Computed values

Formula  Symmetry  Functional  Formation energy [eV per atom]
monoclinic AlAsIn5NSb4  Pm, no. 6  DFT-PBE  0.00
In5P3AsSb  R3m  PET-MAD-S 1.6 (machine-learned potential)  -0.32
ScCdInO4  R3m  DFT-PBE  -2.07
Al3InAs4  P-43m  MACE-MPA-0 (machine-learned potential)  -0.41